Simulation summary

When VPd$_{4}$Au in Pmmm, orthorhombic is calculated with r²SCAN, the formation enthalpy is -0.21 eV per atom.
We ran r2SCAN+rVV10 on NiTe$_{2}$Se$_{2}$ in C2/m, monoclinic and found that its formation enthalpy is -0.10 eV per atom.
We ran r²SCAN on CaLaPtGa in Amm2, orthorhombic and found that its formation enthalpy is -0.86 eV per atom.
When MnIn$_{2}$SnBr$_{6}$ in P2$_{1}$/c, monoclinic is calculated with r2SCAN+U+rVV10, the formation enthalpy is -0.89 eV per atom.
When Rb2EuF4 in I4/mmm is calculated with r²SCAN, the formation enthalpy is -3.32 eV per atom.
When Tl$_{2}$NiIrO$_{6}$ in C2/m, monoclinic is calculated with r2SCAN+U, the formation enthalpy is -0.94 eV per atom.
We ran r²SCAN on Sc$_{5}$HfPt$_{6}$ in Immm, orthorhombic and found that its formation enthalpy is -1.26 eV per atom.
When CsAuP in Cmce is calculated with r2SCAN+rVV10, the formation enthalpy is -0.59 eV per atom.
We ran r²SCAN on K$_{4}$BiNp$_{3}$O$_{12}$ in C2/m, monoclinic and found that its formation enthalpy is -2.66 eV per atom.
When Mg$_{3}$Ag$_{4}$Ga in R$\bar{3}$m, rhombohedral is calculated with r²SCAN, the formation enthalpy is -0.16 eV per atom.
We ran r²SCAN on Sr3Ag2Zn4 in C2/m and found that its formation enthalpy is -0.26 eV per atom.
We ran r²SCAN on Sc2MgGa2 in P4/mbm and found that its formation enthalpy is -0.57 eV per atom.